Computed values

With PBEsol, we obtain for the (0001) surface of Al2Pd4Mg3 (P-3m1) (slab thickness = 8.4 Å) a surface energy γ of 0.94 J/m2.

With PBEsol, we obtain for the (010) surface of BiCaLi (Pnma) (slab thickness = 11.7 Å) a surface energy γ of 0.72 J/m2.